HSE06 at r2SCAN's lattice gives the $\mathrm{Al_{Zn}}$-$\mathrm{Li_{Zn}}$ associate in zinc-blende ZnSe (charge 0, Cs symmetry) a Li–Se separation averaged over 4 neighbours of the defect's lithium atom (64-site supercell, single-k-point sampling) of 2.461 Å and an Al–Se separation averaged over 4 neighbours of the defect's aluminum atom (64-site supercell, single-k-point sampling) of 2.403 Å.